Computed values

r2SCAN+rVV10 gives Cs2Sn2O3 in I4/mmm a density-of-states mass of the electrons of 1.76 mₑ, an electron mass in the lightest direction of 0.81 mₑ, an electron mass in the heaviest direction of 0.88 mₑ, an electrons' distance to the next band at their edge of 0.18 eV, a density-of-states mass of the holes of 0.50 mₑ and a hole mass in the lightest direction of 0.55 mₑ.

r²SCAN predicts that Sc2Ir5GaSi2 in P4/mbm, tetragonal has a volume of 15.1 Å³ per atom.

r²SCAN gives ThAu2As2 in P-3m1, trigonal a net magnetic moment of 0.00 μB per atom.

r2SCAN+rVV10 predicts that LaPtH4 in Immm, orthorhombic has a net magnetic moment of 0.00 μB per atom.

a learned potential, quasi-harmonic to first order, on a structure that the potential relaxed and DFT didn't gives ErMgGa3 in Cmcm, orthorhombic a mean linear thermal expansion at 300 K by a learned potential of 14.7 10⁻⁶/K, a mean linear thermal expansion from 300 to 1000 K by a learned potential of 15.1 10⁻⁶/K, a mean Grüneisen parameter at 300 K by a learned potential of 1.42, a thermal pressure coefficient at 300 K by a learned potential of 2.76 MPa/K, a thermal expansion along a at 300 K by a learned potential of 13.5 10⁻⁶/K and a thermal expansion along b at 300 K by a learned potential of 12.9 10⁻⁶/K.

r²SCAN gives SrMg2Pt2 in I4/mmm, tetragonal a density of 8.10 g/cm³, an energy above competing phases of -11 meV/atom, a cohesive energy of 4.17 eV/atom and a states at Fermi level of 0.36 per eV per atom.

r²SCAN gives YSbS in P4/nmm, tetragonal a density of 5.61 g/cm³, an energy above competing phases of 47 meV/atom, a cohesive energy of 4.81 eV/atom and a states at Fermi level of 0.07 per eV per atom.

r²SCAN predicts that Pd2CdZn in P4/mmm, tetragonal has a volume of 15.4 Å³ per atom.

r²SCAN predicts that LuNiCd7 in Cmcm has a density of 9.26 g/cm³, an energy above competing phases of 27 meV/atom, a cohesive energy of 1.95 eV/atom and a states at Fermi level of 0.40 per eV per atom.

r²SCAN gives Sr2Pt2Cd in Immm, orthorhombic a resistivity at 300 K of 14.6 μΩ cm.

r²SCAN gives GaRhO3 in R3c, rhombohedral a static permittivity behind the polarons of 12.5.

r²SCAN gives Y2Se3Br in C2/m, monoclinic (remark: or more) an electron mass in the heaviest direction of 50 mₑ and a hole mass in the heaviest direction of 50 mₑ.